Calculated properties

HSE06 run on V_O–H complex near the a-SiO2/a-InGaZnO4 interface, model 2, 6.6 Å from interface 1 on the amorphous InGaZnO4 side (remark: one site in one model; the passivant doesn't stay bonded at the defect; includes a wider rearrangement of the stack; its depth differs with its charge; not checked against measurements) finished: binding energy (positive if bound) relative to interstitial H 5.0 Å into the amorphous InGaZnO4, Fermi level at the CBM of amorphous InGaZnO4 = 1.17 eV
ωB97M-V//ωB97X-D3(BJ) run on the gas-phase dissociative electron attachment e⁻ + Rh(NMe2) → Rh + NMe2⁻ (remark: not checked against measurements; a ground state's spin is unsure; an atom's spin-orbit lowering may be too small) finished: thermochemical threshold at 0 K = 1.84 eV
r2SCAN+rVV10 run on methylated amorphous SiO2 (a model of SiOCH), with 2.8 Si-CH3 and 1.4 OH per nm², full inhibitor layer of HCOOH (bound by HCOOH + OH* → CHO2* + H2O), 1.45 nm² cell, 1.4 molecules per nm² (remark: this method missed its lab check on layers' densities and losses; another form might fill its gaps; one patch of a glass that a learned potential made; the full layer is unfavourable at 200 °C and 100 Pa; the slab may have a lower form) finished: average ΔE of reaction per molecule = 0.29 eV, reaction energy for refilling the vacancy left by the most weakly bound molecule = 0.51 eV
r2SCAN+rVV10//rev-vdW-DF2 run on adlayer of atomic H on Al/Cu-terminated θ-CuAl2(101), slab cell with a surface area of 1.41 nm² (remark: not checked against measurements; the surface itself rearranges) finished: average formation energy per adsorbate at a coverage of 14.9 nm⁻², relative to gas-phase H2 = -0.17 eV, average formation energy per adsorbate at a coverage of 17.1 nm⁻², relative to gas-phase H2 = -0.13 eV, average formation energy per adsorbate at a coverage of 23.4 nm⁻², relative to gas-phase H2 = -0.03 eV